Calculated properties

When AgZn2GaS4 in Pmn21 is calculated with PBEsol, the ρ is 4.481 g/cc, the mean nearest-neighbour (NN) spacing is 2.327 Å, the a-axis length is 7.741 Å, the b-axis length is 6.603 Å, the c lattice constant is 6.330 Å and the mean bond length between the Zn site and its 4 nearest neighbours is 2.327 Å.
We ran rev-vdW-DF2 on SnCdO2 in Aem2 and found that its ρ is 7.001 g/cc, its mean nearest-neighbour (NN) spacing is 2.244 Å, its a-axis length is 11.27 Å, its b-axis length is 4.627 Å, its c lattice constant is 4.786 Å and its mean bond length between the Cd site and its 2 nearest neighbours is 2.314 Å.
We ran PBEsol on PtSi in Pm-3m and found that its ρ is 13.12 g/cc, its mean nearest-neighbour (NN) spacing is 2.638 Å, its a-axis length is 3.046 Å and its mean bond length between the Pt site and its 8 nearest neighbours is 2.638 Å. Measurements on PtSi (MnP type, Pnma) find a density of 12.394 g/cm³ (X-ray density).
When vacancy-ordered double perovskite Rb2SnCl6 in Fm-3m is calculated with PBE, the ρ is 2.928 g/cc, the mean nearest-neighbour (NN) spacing is 2.745 Å, the a-axis length is 10.45 Å and the mean bond length between the Rb site and its 12 nearest neighbours is 3.696 Å. When it is measured, a = 10.12 Å (K2PtCl6 type (J11)).